Calculated properties

YPd5Se [P4/mmm], +3% uniaxial strain along [001], other dimensions held by GGA-PBEsol -> reflectance at 589 nm 54.51 %, refractive index at 589 nm 3.314, extinction coefficient at 589 nm 3.245, refractive index at 193 nm 1.472, extinction coefficient at 193 nm 1.749
Co2Pt3Ni2 [I4mm] by r²SCAN -> density of states within about 0.2 eV of the Fermi level 0.953 states/eV per atom, spin polarisation near the Fermi level -64.99 %, largest spin moment on one atom 2.134 μB
Mn4SnSe8 [R-3m], AFM stacking of FM (10-10) layers by DFT-LDA -> net moment 0.07 μB per atom
tetragonal tungsten bronze K3Li2Nb5O15 [P4/mbm], (110)-plane biaxial strain: +1.5% by HSE -> strain normal to the (110) plane -0.792 %